1. amorphous InGaZnO4, In atom (with a share of the trapped electrons; neighbours O at 2.11, 2.27, 2.32, 2.40 and 2.44 Å; nearest metal Ga at 2.65 Å; 2.29 Å from the defect) at an O vacancy holding one H (charge -1; as H on metal; the missing O was bonded to 3 In and 1 Ga; nearest metals Ga at 2.0 Å, Ga at 2.2 Å, In at 2.3 Å, In at 2.3 Å and In at 2.9 Å): HSE06 ΔSCF on r2SCAN geometries (remark: not checked against measurements; a learned potential made the glass; metals trap two of the electrons, and in HSE06 such forms are almost never as stable as charge +1; includes a lasting rearrangement of the glass; without the cell's charged background, about 0.2 eV higher per unit of positive charge) ΔBE(In 3d) relative to the In mean in the defect-free film -0.32 eV